Calculated properties

With r²SCAN, we obtain for the (041) surface of Y3PdO (space group Cmcm) a vacuum work function of 3.15 eV.

Calculations on ErNi3Al9 (space group R32) with r²SCAN (remark: 4f moments left out) yield a net magnetization of 0.00 μB/atom.

Calculations on Ti3CAs (space group Cmcm) with r²SCAN yield a G-modulus of 112 GPa and a Young modulus of 277 GPa.

With derived from AMSET without the carriers' screening of phonons (r2SCAN's bands fitted to HSE06's, with spin-orbit coupling), and from the phonons' Boltzmann equation (r2SCAN), we obtain for Al2MoO6 (space group P42/mnm) a dimensionless figure of merit at 900 K, optimised over electron concentration, with the phonon thermal conductivity scaled from 300 K of 0.055.